With PBEsol ΔSCF on r2SCAN+rVV10 geometries, we obtain for a Cl atom (bonded to C of the surface) of reacted BCl3 (split into BCl2 (on O) and CH3Cl (with CH3 from the slab, with no bond to the surface)) on α-cristobalite-type SiO2(101) with a surface OCH3 concentration of 4.9 × 10¹⁸ m⁻² (at a coverage of 0.61/nm²) (remark: its lab check passed, but had no case like this; other products may be lower) a core-level Cl 2p3/2 binding energy (from the vacuum level of the adsorbate-free surface, calibrated to one measured line) of 204.70 eV.
Calculations on the band of the Hf-O stretch of OH bonded to Hf (mixed with the torsion of OH bonded to Hf; one mode per cell) at the reacting site before the step O-H* + AlEt3 → O-AlEt2* + C2H6 on hydroxylated m-HfO2(-111) surface (OH coverage: 2.3 nm⁻² terminal, 2.3 nm⁻² bridging) (supercell cross-section 1.3 nm²) with rev-vdW-DF2 (remark: such values missed their lab check in r2SCAN+rVV10) yield a harmonic wavenumber of 526 cm-1.